Computed values

Q: What does PET-OMat-S (machine-learned potential) give for the tetragonal AuHf2Rh2(1 0 0) surface (P4/mbm) (11.0 Å film)?
A: The surface energy is 1.61 J/m2.